r2SCAN gives a Zn atom (bonded to 5 O; 2.54 Å from the defect) at an O vacancy (charge +2; the missing O was bonded to 2 In and 2 Zn; nearest metals In at 2.4 Å, Zn at 2.4 Å, Zn at 2.5 Å, In at 2.7 Å and Ga at 3.4 Å) in a-InGaZnO₄ (low density, 5.24 g/cc) (remark: not checked against measurements; a learned potential made the glass; without the cell's charged background, about 0.2 eV higher per unit of positive charge; with the core hole its sign may differ) a Zn 1s binding energy shift in the initial-state approximation, relative to the Zn mean in the pristine film of 0.21 eV and a ΔE_B(Zn 1s, initial state) with respect to the same site in the defect-free cell of 0.20 eV.